Compound, Case, Method, Remark, Result
tetragonal (P42/nmc) HfO2 doped with 6.25 at.% Ce (cation basis), "clamped to the polar phase's (111) plane at +2% biaxial strain, in its own lowest orientation, one quasi-random Hf30Ce2O64 cell", r²SCAN, "not checked against measurements; the tetragonal cell is distorted, and is tetragonal only on average", shortest pseudocubic lattice parameter 5.098 angstrom; intermediate-length cell edge in the pseudocubic setting 5.132 angstrom; long-axis lattice parameter of the pseudocubic cell 5.240 angstrom
wurtzite GaN, manganese incorporated on the gallium sublattice (Mn(Ga)), r2SCAN with HSE06 band edges, this method missed its lab check on levels, no-phonon line energy for electron trapping by the defect in charge state +1 1.85 eV; Franck–Condon relaxation energy on electron trapping by the +1 charge state 0.65 eV; mean phonon energy ħω for electron capture at q = +1 77 meV; lower bound on the Huang–Rhys factor S for electron capture in charge state +1 8.5; classical electron capture barrier ΔEb (initial charge +1) 0.55 eV; emission FWHM at 300 K for electron capture in charge state +1 0.56 eV
2H-AlN, interstitial molybdenum atom (Mo(i)), DD-RSH-CAM, a lower state may be missing; this method missed its lab check on levels, "zero-phonon line energy E_ZPL for capture of a hole by the defect with charge +1 3.38 eV; relaxation energy for hole capture in charge state +1 1.02 eV; ⟨ħω⟩ (h⁺ capture, initial q = +1) 68 meV; classical nonradiative hole-trapping barrier (defect charge +1 before capture) 1.37 eV; peak emission energy Eem for hole capture at charge +1 (if radiative) 2.36 eV; full width at half maximum of the emission band at 300 K for hole capture at charge +1 0.67 eV"
"rs-MgO (16-f.u. supercell, 2 Mg replaced with Be)", "one quasi-random cell, (001) film at -2% biaxial strain, space group P1, pseudocubic axes a ≤ b", PBEsol on r2SCAN+rVV10 geometries, not checked against measurements, average Born effective charge of Be along the a axis 1.99 e; average Born dynamical charge of Be along b 2.06 e; average c-axis Born charge of beryllium 1.93 e; average Born effective charge of Mg along the a axis 1.95 e; average Born dynamical charge of Mg along b 1.95 e; average c-axis Born charge of magnesium 1.97 e